Ni2CuAl (I4/mmm), -1% biaxial strain in the (001) plane / HSE06 (remark: without LO-TO splitting) / top zone-centre optical mode: 319 cm^-1
KHgBiBr3Cl3 (P1) / r2SCAN (remark: without LO-TO splitting) / top zone-centre optical mode: 239 cm^-1
tetragonal Mo2RuIr5Al4 (No. 139), +1.6% uniaxial strain along [100], other dimensions held / PET-MAD-S 1.6 (machine-learned potential) (remark: without LO-TO splitting) / top zone-centre optical mode: 385 cm^-1
orthorhombic ZrNb2Mn (No. 71) / MACE-MPA-0 (machine-learned potential) (remark: without LO-TO splitting) / top zone-centre optical mode: 209 cm^-1
CaMg2S3 (Immm) / PBEsol (remark: without LO-TO splitting) / top zone-centre optical mode: 328 cm^-1
MnCoZn4 (P4/mmm) / HSE06 (remark: doubtful: the run may have ended in a false, metastable or unconverged electronic or spin state; without LO-TO splitting) / top zone-centre optical mode: 205 cm^-1
TaNiSi4 (R-3m) / PBEsol (remark: without LO-TO splitting) / top zone-centre optical mode: 415 cm^-1
trigonal RuMoSi4C6 (No. 156) / PBEsol (remark: without LO-TO splitting) / top zone-centre optical mode: 813 cm^-1